DFT results

Crystal & Space group & Case & Method & Remark & Calculated band gap [eV] & expt. \\
\hline
Zr2Ti2NbN5 & Immm & (010) surface, 8.8 Å film & DFT-r2SCAN & - & 0.0 & - \\
titanium monosilicide (TiSi) & - & film with its surfaces parallel to the (010) planes, ~8 Å thick, outermost Ti replaced by Hf & DFT-PBE & - & 0.0 & - \\
BaLi$_{4}$N$_{2}$(110) surface & I4$_{1}$/amd & thickness t = 6.8 Å & DFT-PBE & doubtful: the gap is so narrow that the bands may be crossed or inverted & 0.1 & - \\
Sc2Ni2SnTe & R3m & (11-20) surface, 6.4 Å film & DFT (LDA) & - & 0.0 & - \\
YCI & C2/m & - & PBE+rVV10L & - & 0.0 & band gap = 0 eV (a metal, no gap) \\
cubic strontium stannate & Pm$\bar{3}$m & - & revPBE & - & 0.4 & SrSnO3 (perovskite, Pnma): optical gap = 4.06 eV \\
Sn3S5Se & R3 & - & PBE+D3(BJ) & - & 1.0 & - \\
In$_{5}$AlPNAs$_{3}$Sb & P1 & - & rSCAN & - & 0.0 & - \\
SiGe & Iba2 & - & MS2 & - & 0.0 & Si0.5Ge0.5 (alloy, amorphous): optical gap = 1.43 eV (film, hydrogenated a-Si,Ge:H, about 50 at.% Ge, magnetron sputtered, Tauc plot) \\
Al$_{2}$Ga$_{3}$P$_{5}$(11$\bar{2}$0) surface & R3m & thickness t = 3.9 Å & HSE06+D3(BJ) & - & 2.8 & - \\
calcium sulfite (CaSO$_{3}$) & Pnma & - & HSE06@PBE & - & 6.0 & - \\
TiAsTe & Immm & (100) surface, 3.5 Å film & DFT-PBEsol & - & 0.0 & - \\